{"formula": "NaNO3 (sodium nitrate)", "sg": "P4_332, No. 212", "xc": "DFT-r2SCAN", "mass per unit volume [g/cm³]": 1.15, "energy above the lowest-energy combination of other phases [meV/atom]": 52, "cohesive energy Ec [eV/atom]": 3.83, "expt.": "NaNO3 (R-3c): density 2260 kg/m³ (solid), cohesive energy 1795.4 kJ/mol (enthalpy of atomisation at 298.15 K)"}
{"formula": "TaMg2O4", "sg": "Immm, No. 71", "xc": "DFT-r2SCAN", "mass per unit volume [g/cm³]": 6.12, "energy above the lowest-energy combination of other phases [meV/atom]": 266, "cohesive energy Ec [eV/atom]": 5.98}
{"formula": "Rh2Ga2FeCu3O9", "sg": "P-6m2, No. 187", "xc": "r2SCAN+U+rVV10", "mass per unit volume [g/cm³]": 6.41, "energy above the lowest-energy combination of other phases [meV/atom]": 54}
{"formula": "BiNbO4 (bismuth niobate)", "sg": "C2/c, No. 15", "xc": "DFT-r2SCAN", "mass per unit volume [g/cm³]": 7.69, "energy above the lowest-energy combination of other phases [meV/atom]": 18, "cohesive energy Ec [eV/atom]": 5.63, "expt.": "BiNbO4 (phase not stated): density 7.297 g/cm³ (from XRD lattice parameters)"}